First-principles data

[r2SCAN molecular dynamics] germanium (100) (clean p(2×2) asymmetric-dimer starting surface, HCl uptake 1.6 nm⁻²), recoil ejection of Cl from the surface, kick along the outward normal to the Cl atom, which has 1 Cl-Ge bond to the surface and is outermost, 1.28 nm² cell at 0 K, one trajectory after a recoil of 4.036 eV: kinetic energy of the Cl along the normal (at 13.11 fs) = 3.11 eV, kinetic energy of the Cl along the normal (at 24.1 fs) = 2.25 eV, kinetic energy of the Cl along the normal (at 41.7 fs) = 1.37 eV, kinetic energy of the Cl along the normal (at 61.5 fs) = 0.89 eV, kinetic energy of the Cl along the normal (at 85.7 fs) = 0.64 eV
[r2SCAN molecular dynamics] pristine Cu(111) after an uptake of 9.1 Cl atoms nm⁻², recoil ejection of Cl from the surface, kick along the outward normal to the Cl atom, which has 3 Cl-Cu bonds to the surface and is outermost, 0.66 nm² cell at 0 K, one trajectory after a recoil of 3.021 eV: kinetic energy of the Cl along the normal (at 14.62 fs) = 2.32 eV, kinetic energy of the Cl along the normal (at 28.21 fs) = 1.61 eV, kinetic energy of the Cl along the normal (at 48.31 fs) = 1.01 eV, kinetic energy of the Cl along the normal (at 73.52 fs) = 0.65 eV, kinetic energy of the Cl along the normal (at 100.31 fs) = 0.49 eV
[r2SCAN molecular dynamics] AlN(0001), with NH2 on three in four of the top Al atoms and NH3 on the rest, then modified (NH2 replaced by Cl: 1.0 per nm²), recoil ejection of Cl from the surface, kick along the outward normal to the Cl atom, which has 1 Cl-Al bond to the surface and lies 0.22 Å below the highest atom, 1.00 nm² cell at 0 K, one trajectory after a recoil of 6.736 eV: kinetic energy of the Cl along the normal (at 68.78 fs) = 3.38 eV